Within rev-vdW-DF2//r²SCAN+rVV10, the reaction Si(nBu)(OH)3 → C4H11O3Si* + H* (by O-H scission, opening one of the surface's Si-O bonds; Si(nBu)(OH)3 = butyltrihydroxysilane) on methylated a-SiO2 (SiOCH model) with 2.8 Si-CH3 and 1.4 OH per nm² (surface cell area 1.45 nm²) (remark: not checked against measurements; one patch of a glass that a learned potential made; the slab may have a lower form) is found to have a reaction energy from the separated reactants to the adsorbed products of -1.19 eV.

Within rev-vdW-DF2, the reaction SiI3N(C(CH3)(NCH3))(CH3)* → SiI2N(C(CH3)(NCH3))(CH3)* + I* on Si-terminated MnP-type RhSi(011) (axes b < a < c) (remark: not checked against measurements; a lower, chelated state may have been missed) is found to have a reaction energy with each species adsorbed separately of -2.04 eV.